{"compound": "silicon", "system": "Nb at a substitutional site, charge 0, spin 1/2, about D2d symmetry, nucleus: Si with 4 Si at 2.35 to 2.36 Å, 3.84 Å from the atom with the most spin, mean of 4 alike", "method": "PBEsol on HSE06 geometries", "remark": "the isotropic part lacks core polarization", "²⁹Si isotropic hyperfine coupling constant [MHz]": -1.05, "silicon-29 dipolar hyperfine coupling constant (A∥ − A_iso)/2 [MHz]": 0.30}
{"compound": "4H-silicon carbide", "system": "O–B complex (O_i–B_C), 4H polytype, charge +2, spin 1/2, on the quasi-cubic site of C, about Cs symmetry, nucleus: Si with 4 C at 1.88 to 1.90 Å, 2.91 Å from the atom with the most spin", "method": "HSE06 hybrid DFT", "remark": "the isotropic part lacks core polarization", "²⁹Si isotropic hyperfine coupling constant [MHz]": 7.72, "silicon-29 dipolar hyperfine coupling constant (A∥ − A_iso)/2 [MHz]": -2.29}
{"compound": "α-quartz silicon dioxide", "space_group": "P3221", "system": "C substitutional on O, charge +1, spin 1/2, about C1 symmetry, nucleus: Si with 4 O at 1.59 to 1.64 Å, 4.24 Å from the atom with the most spin", "method": "PBEsol on HSE06 geometries", "remark": "this charge is never the stable one; the isotropic part lacks core polarization", "²⁹Si isotropic hyperfine coupling constant [MHz]": -10.7, "silicon-29 dipolar hyperfine coupling constant (A∥ − A_iso)/2 [MHz]": -0.88}
{"compound": "sinoite (disilicon dinitride oxide)", "system": "N vacancy, charge -2, spin 1/2, about C1 symmetry, nucleus: Si with 1 O at 1.64 Å and 3 N at 1.68 to 1.75 Å, 3.24 Å from the atom with the most spin", "method": "PBEsol on HSE06 geometries", "remark": "the isotropic part lacks core polarization", "²⁹Si isotropic hyperfine coupling constant [MHz]": -65.6, "silicon-29 dipolar hyperfine coupling constant (A∥ − A_iso)/2 [MHz]": -2.96}
{"compound": "β-silicon nitride", "system": "Fe at an interstitial site, charge -2, spin 1, about Cs symmetry, nucleus: Si with 4 N at 1.79 to 1.89 Å and 1 Fe at 2.29 Å, 2.29 Å from the atom with the most spin, mean of 2 alike", "method": "DD-PBE0 on HSE06 geometries", "remark": "the isotropic part lacks core polarization", "²⁹Si isotropic hyperfine coupling constant [MHz]": 66.8, "silicon-29 dipolar hyperfine coupling constant (A∥ − A_iso)/2 [MHz]": 2.58}
{"compound": "zincblende Si0.5Ge0.5", "space_group": "F-43m", "system": "Si vacancy, an ordered alloy, charge -2, spin 1, about C3v symmetry, nucleus: Si with 4 Ge at 2.40 to 2.41 Å, 2.41 Å from the atom with the most spin, mean of 3 alike", "method": "HSE06 hybrid DFT", "remark": "the ground state is unsure; rough, as it's sensitive to the k-mesh; the isotropic part lacks core polarization", "²⁹Si isotropic hyperfine coupling constant [MHz]": -2.90, "silicon-29 dipolar hyperfine coupling constant (A∥ − A_iso)/2 [MHz]": -1.08}